Simulation summary

compound & symmetry & case & method & calculated bandgap energy [eV] \\
\hline
tetragonal PbTiO3 & P4mm & - & GW (G0W0@LDA) & 3.19 \\
LuInO3 & P63/mmc & - & HSE03 & 3.07 \\
Ga2PSb & P3m1 & - & r2SCAN & 0.00 \\
GaAlN2 & P3m1 & under biaxial strain of +2% in the (0001) plane, other dimensions fixed & HSE06@PBE & 3.31 \\
cubic perovskite SrCoO3 & - & (111)-plane biaxial strain: -2% & PBEsol & 0.00 \\
GeSb2Se4 & - & two-dimensional crystal & r²SCAN+rVV10 & 0.27 \\
LaS & Fm-3m & lattice parameters set to YS values & PBE & 0.00 \\
PbTiO2Se & Pmm2 & - & HSEsol & 0.26 \\